According to r2SCAN with the gap of HSE06, with independent particles, orthorhombic Sc2SnTe4 [Pnma] has a largest principal refractive index at 1310 nm of 3.64.